melt-quenched amorphous InGaZnO4 (quench rate 3 K/ps), O atom (bonded to 3 Ga; 2.48 Å from the defect) at interstitial H (charge -1; as H on metal; nearest metals Zn at 1.6 Å, Ga at 2.0 Å, Zn at 2.2 Å, Zn at 2.8 Å and Ga at 2.9 Å) by LAK on r2SCAN geometries (remark: such values missed their lab check; a learned potential made the glass; usually not the lowest form at this charge) -> ¹⁷O quadrupole coupling C_Q (eQV_zz/h) 5.89 MHz